Calculations on an isolated slab with 8 metal-atom layers built from bulk ferroelectric Pca21 Hf₀.₅Zr₀.₅O₂ in the (011) orientation (polar axis c, Hf and Zr in alternate planes, with 4 H2O taken up on each face and 1 × (H⁺ taken off on the positive face and H⁺ added on the negative face) per 37 Å² cell) with r2SCAN on r2SCAN+rVV10 geometries (remark: not checked against measurements) yield a surface energy γ (mean of both faces, relative to the crystal and free H2O at 0 K) of -0.46 J/m², a total energy referenced to the bulk monoclinic (P21/c) crystal and isolated H₂O molecules at T = 0 K of -80.0 meV per cation and a ΔE_bulk of the parent phase relative to the m-phase (P21/c) of 54.6 meV per cation.
Calculations on the reaction [C2H5O]* + Hf(NEtMe)4 → NEtMe* + [C2H5O]Hf(NEtMe)3 (Hf(NEtMe)4 = tetrakis(ethylmethylamido)hafnium) at a full inhibitor layer of ethanol (bound by EtOH → C2H5O* + ½ H2; 6.7 per nm²), less one molecule per cell, on clean W(110) (1.48 nm² cell, gas at 10 Pa) with transition-state theory on r2SCAN+rVV10 (remark: not checked against measurements; an inhibitor lifts off the surface, over an unknown barrier; from a constrained structure, not a true saddle; the final products' energy is unknown; the reference layer relaxed to a lower form; with estimated vibrations) yield a log10 of the net turnover frequency in s⁻¹ at 150 °C, neglecting competing reactions of -35.9, a log10 of the net turnover frequency in s⁻¹ at 250 °C, neglecting competing reactions of -30.4 and a log10 of the net turnover frequency in s⁻¹ at 350 °C, neglecting competing reactions of -26.7.